Simulation summary

[r²SCAN+rVV10] CuSn3O4 (space group #25): formation energy = -1.18 eV/atom
[GGA-PBEsol] Al4SnO8 (space group #12), Pb substitutional on Al (PbAl) (6-fold site), 25% Pb doping: computed largest gap near EF = 2.159 eV, computed HOMO-LUMO energy gap ΔEHL = 0.000 eV
[HSE] ordered In0.5Ga0.5S0.5Se0.5, 2D sheet: computed band gap = 2.93 eV
[GGA-PBE] ordered SnS0.4Se0.6 (space group #166): computed band gap = 0.00 eV
[GGA-PBE] Ag4Br3Cl (space group Pm-3m): ρ = 6.059 g cm⁻³, average nearest-neighbor distance = 2.893 angstrom, a = 5.785 angstrom, mean bond length at the Br site for 6-fold coordination = 2.893 angstrom, mean bond length at the Cl site for 6-fold coordination = 2.893 angstrom
[GGA-PBE] ordered Al0.5Ga0.5As0.25P0.25Sb0.5 (space group #6), Si substitutional on Al (SiAl) (next to 1 As and 3 Sb), 25% Si doping: a = 7.253 angstrom, b = 4.183 angstrom, cell length c = 7.280 angstrom, ⟨dNN⟩ (dopant site, 4-fold coordination) = 2.566 angstrom, ΔV/V (per-atom volumes) = -0.146 %
[HSE06@PBE] (100) In2AlAs3 surface (space group #119), slab thickness = 6.3 Å: computed band gap = 0.83 eV
[GGA-PBEsol] (001) ε-Au3In surface, slab thickness = 10.3 Å: workfunction = 4.67 eV
[GGA-PBEsol] Ga2AlN2P (space group #156), neutral Ga-site vacancy (VGa) (site 2 of 4), 36-site supercell, all Δμ = 0 relative to the elemental phases: E_f = 3.16 eV
[PET-OMAD-S (machine-learned potential)] Sc2Ge2Te5 (space group P-3m1), neutral Te vacancy (next to 3 Ge and 3 Sc), 36-atom cell, from the pure elements (remark: doubtful: it includes the strain energy of another functional's geometry): E_f = 2.34 eV
[GGA-PBEsol] PtNiGeSi (space group P21/m), (010) surface, 3.5 Å film (remark: doubtful): workfunction = 4.60 eV
[GGA-PBEsol] TiVGe4 (space group F222), (110) surface, 4.2 Å film: electronic density of states near the Fermi level (within about 0.2 eV) = 0.594 states/eV per atom
[r²SCAN] PtP2SnSe6 (space group #5) (remark: doubtful: it includes the strain energy of another functional's geometry): formation energy = -0.20 eV/atom
[AM05] (11-20) ordered Mg0.5Cd0.5Se surface (space group #156), slab thickness = 4.3 Å: computed min. direct gap = 2.860 eV
[GGA-PBE] (010) ordered AlP0.2As0.6Sb0.2 surface (space group #44), slab thickness = 4.1 Å: average nearest-neighbor distance = 2.414 angstrom, vertical distance between the film's topmost and bottommost nuclei = 3.518 angstrom, closest atom–atom distance = 2.300 angstrom
[GGA-PBE] SiO2 (space group Pna21), (010) surface, 7.1 Å film: ionization energy = 8.04 eV; vs measured: SiO2 (amorphous): ionisation energy 9.4 eV